First-principles data

phosphorus-doped oxide (PSG) with 1 P per 8 Si (Si32P4O74 cell), one N2 molecule, at one cell's lowest site, centred 3.21 Å from the nearest atom of the undisturbed glass, closest contact N to O 3.08 Å by r2SCAN on r2SCAN+rVV10 geometries (remark: not checked against measurements; the glass is a bond-switching model) -> binding energy of the dissolved species in the host (free gas as zero, negative if bound) -0.09 eV
cubic AuAl2 (Fm-3m), bound N–vacancy pair, with the vacancy on the Au site,, N next to 4 Al, including the vacancy's formation, N taken from NH3 with release of H2, removed Au referred to the pure element by PBEsol on rescaled r2SCAN geometries (remark: not checked against measurements) -> heat of solution without zero-point correction 3.16 eV, solution energy with zero-point vibrational energy (ZPVE) evaluated at the r2SCAN level 2.73 eV
tetragonal TiAlN2 (I4_1/amd), Si interstitial, an ordered alloy by PBEsol on r2SCAN geometries (remark: not checked against measurements; a lower, disordered structure isn't counted) -> E_sol(Si) vs. bulk Si 8.89 eV
vitreous Al3O3N, one H2O molecule, at one cell's lowest site, centred 2.11 Å from the nearest atom of the undisturbed glass, closest contact H to O 1.58 Å by PBE0-D3(BJ) on r2SCAN+rVV10 geometries (remark: not checked against measurements; a learned potential made the glass; for the intact gas, which may also react with the glass) -> binding energy of the dissolved species in the host (free gas as zero, negative if bound) -0.20 eV
added La atom in a-Ga2O3, charge +1, Fermi level at mid-gap, mean over cells' lowest sites by DD-PBE0 on r2SCAN geometries (remark: not checked against measurements; a learned potential made the glass) -> solution energy relative to a free La atom -9.57 eV
cubic RuSi (Pm-3m), bound S–vacancy pair, with the vacancy on the Si site,, S next to 8 Ru and 5 Si, including the vacancy's formation, S taken from S2 gas, removed Si referred to the pure element by r2SCAN meta-GGA (remark: not checked against measurements) -> heat of solution without zero-point correction 2.03 eV, solution energy E_sol including zero-point energy 2.05 eV
amorphous SiCN:H dielectric whose H atomic fraction is 21% (represented by Si46N32C26H28), one CH4 molecule, at one cell's lowest site, centred 2.3 Å from the nearest atom of the undisturbed glass, closest contact H to H 1.98 Å by r2SCAN+rVV10 (remark: not checked against measurements; the glass is a bond-switching model; for the intact gas, which may also react with the glass) -> binding energy of the dissolved species in the host (free gas as zero, negative if bound) -0.12 eV, zero-point energy (ZPE) contribution to the energy of solution 0.07 eV
B/P co-doped amorphous silica (3 B and 2 P per 14 Si, Si28B6P4O75 supercell), one Ne atom, at one cell's lowest site, centred 2.83 Å from the nearest atom of the undisturbed glass, closest contact Ne to O 2.86 Å by rev-vdW-DF2 on r2SCAN+rVV10 geometries (remark: not checked against measurements; the glass is a bond-switching model) -> binding energy of the dissolved species in the host (free gas as zero, negative if bound) -0.08 eV
Al3Sc (Pm-3m), Pd on Sc's site by RPBE on r2SCAN geometries (remark: not checked against measurements) -> dissolution energy of Pd with elemental bulk Pd and Sc as reference states 1.00 eV
tetragonal MoSi2 (I4/mmm), substitutional Li on the Mo site, rich limits set by the pure elements or spontaneous vacancies, ignoring other compounds by optB86b-vdW on r2SCAN geometries (remark: not checked against measurements; may not be converged with the cell's size) -> defect formation energy of dissolved Li, Mo-rich chemical potentials, bulk Li reference 2.56 eV, defect formation energy of dissolved Li, Si-rich chemical potentials, bulk Li reference 1.18 eV
added Mo atom in a-AlN, charge +3, Fermi level at mid-gap, mean over cells' lowest sites by DD-PBE0 on r2SCAN geometries (remark: not checked against measurements; a learned potential made the glass) -> solution energy relative to a free Mo atom -1.77 eV
a-SiO2 (low density) containing one interstitial Mg atom, charge +2, Fermi level at mid-gap, mean over cells' lowest sites by DD-PBE0 on r2SCAN geometries (remark: not checked against measurements; the glass is a bond-switching model) -> solution energy relative to a free Mg atom -2.79 eV
hexagonal WC (P-6m2), substitutional Ru on the W site by optB86b-vdW on r2SCAN geometries (remark: not checked against measurements) -> dissolution energy of Ru with elemental bulk Ru and W as reference states 1.22 eV
cubic ZrN (Fm-3m), Mo interstitial by PBEsol on r2SCAN geometries (remark: not checked against measurements) -> E_sol(Mo) vs. bulk Mo 9.79 eV
cubic W (Im-3m), bound vacancy–sulfur pair, S next to 9 W, including the vacancy's formation, S taken from H2S with release of H2 by r2SCAN meta-GGA (remark: not checked against measurements) -> heat of solution without zero-point correction 2.88 eV, solution energy E_sol including zero-point energy 2.77 eV
added Al atom in a-TaN, relaxed from the largest voids, mean over sites by r2SCAN meta-GGA (remark: not checked against measurements; a learned potential made the glass) -> incorporation energy with respect to bulk Al 0.55 eV
amorphous Si2N2O, one Ne atom, at one cell's lowest site, centred 2.73 Å from the nearest atom of the undisturbed glass, closest contact Ne to N 2.76 Å by r2SCAN on r2SCAN+rVV10 geometries (remark: not checked against measurements; a learned potential made the glass) -> binding energy of the dissolved species in the host (free gas as zero, negative if bound) 0.04 eV
vitreous AlN, one Kr atom, at one cell's lowest site, centred 0.85 Å from the nearest atom of the undisturbed glass, closest contact Kr to Al 2.40 Å by r2SCAN on r2SCAN+rVV10 geometries (remark: not checked against measurements; a learned potential made the glass; bonds of the glass change) -> binding energy of the dissolved species in the host (free gas as zero, negative if bound) 4.64 eV
SiBCN (amorphous, 8 at% H, model formula Si28B24N54C8H10), one CO molecule, at one cell's lowest site, centred 3.12 Å from the nearest atom of the undisturbed glass, closest contact C to H 2.69 Å by PBE0-D3(BJ) on r2SCAN+rVV10 geometries (remark: not checked against measurements; the glass is a bond-switching model; for the intact gas, which may also react with the glass) -> binding energy of the dissolved species in the host (free gas as zero, negative if bound) -0.45 eV
TiSi2 (Fddd), Nb on Si's site by optB86b-vdW on r2SCAN geometries (remark: not checked against measurements) -> dissolution energy of Nb with elemental bulk Nb and Si as reference states 1.46 eV
a-C:H (36 at.% H, C96H54), one triplet O2 molecule, at one cell's lowest site, centred 2.63 Å from the nearest atom of the undisturbed glass, closest contact O to H 2.55 Å by r2SCAN+rVV10 (remark: not checked against measurements; the glass is a bond-switching model; the search can miss sites where the gas takes an electron or reacts; another electronic state may be lower) -> binding energy of the dissolved species in the host (free gas as zero, negative if bound) -0.32 eV, zero-point energy (ZPE) contribution to the energy of solution 0.01 eV
tetragonal Ta4N3 (I4/mmm), substitutional Mo on the Ta site, an ordered alloy, the lowest of the inequivalent sites by RPBE on r2SCAN geometries (remark: not checked against measurements) -> dissolution energy of Mo with elemental bulk Mo and Ta as reference states 0.98 eV
added Sc atom in a-Si3N4, charge +3, Fermi level at mid-gap, mean over cells' lowest sites by r2SCAN+rVV10 on r2SCAN geometries (remark: not checked against measurements; a learned potential made the glass; the guest binds to a flaw of the glass in some cells; the glass settled further in some cells) -> incorporation energy with respect to bulk Sc -0.55 eV, solution energy relative to a free Sc atom -4.74 eV
OSG network (SiCOH) of composition Si22C22O33H66 with as many CH3 groups as silicon atoms, one CO molecule, at one cell's lowest site, centred 2.07 Å from the nearest atom of the undisturbed glass, closest contact O to H 2.52 Å by r2SCAN on r2SCAN+rVV10 geometries (remark: not checked against measurements; the glass is a bond-switching model) -> binding energy of the dissolved species in the host (free gas as zero, negative if bound) 0.01 eV
added Rh atom in a-HfO2, charge +3, Fermi level at mid-gap, mean over cells' lowest sites by r2SCAN meta-GGA (remark: not checked against measurements; a learned potential made the glass; the glass settled further in some cells) -> incorporation energy with respect to bulk Rh 3.42 eV, solution energy relative to a free Rh atom -1.99 eV
low-density amorphous SiO2, one N2 molecule, at one cell's lowest site, centred 3.26 Å from the nearest atom of the undisturbed glass, closest contact N to O 3.26 Å by r2SCAN on r2SCAN+rVV10 geometries (remark: not checked against measurements; the glass is a bond-switching model) -> binding energy of the dissolved species in the host (free gas as zero, negative if bound) -0.09 eV
added W atom in a-TaN, relaxed from the largest voids, mean over sites by r2SCAN meta-GGA (remark: not checked against measurements; a learned potential made the glass; the glass settled further at some sites) -> incorporation energy with respect to bulk W 1.32 eV
extra Rh atom in OSG (SiCOH) with a methyl group on every Si, charge 0, mean over cells' lowest sites by DD-PBE0 on r2SCAN geometries (remark: not checked against measurements; the glass is a bond-switching model) -> solution energy relative to a free Rh atom -1.00 eV
trigonal Ta2C (P-3m1), substitutional Ni on the C site, rich limits set by the pure elements or spontaneous vacancies, ignoring other compounds by PBEsol on r2SCAN geometries (remark: not checked against measurements) -> defect formation energy of dissolved Ni, Ta-rich chemical potentials, bulk Ni reference 3.31 eV, defect formation energy of dissolved Ni, C-rich chemical potentials, bulk Ni reference 5.31 eV
TiAl3 (I4/mmm), Ru on Al's site, the lowest of the inequivalent sites, rich limits set by the pure elements or spontaneous vacancies, ignoring other compounds by r2SCAN meta-GGA (remark: not checked against measurements) -> defect formation energy of dissolved Ru, Ti-rich chemical potentials, bulk Ru reference -0.24 eV, defect formation energy of dissolved Ru, Al-rich chemical potentials, bulk Ru reference 0.34 eV
Mo_i in CDO (SiCOH), CH3/Si = 2/3, charge +1, Fermi level at mid-gap, mean over cells' lowest sites by PBEsol on r2SCAN geometries (remark: not checked against measurements; the glass is a bond-switching model) -> incorporation energy with respect to bulk Mo 5.21 eV, solution energy relative to a free Mo atom -1.91 eV
an extra Al atom in amorphous SiO2, charge 0, mean over cells' lowest sites by r2SCAN meta-GGA (remark: not checked against measurements; a learned potential made the glass) -> incorporation energy with respect to bulk Al 1.53 eV, solution energy relative to a free Al atom -2.06 eV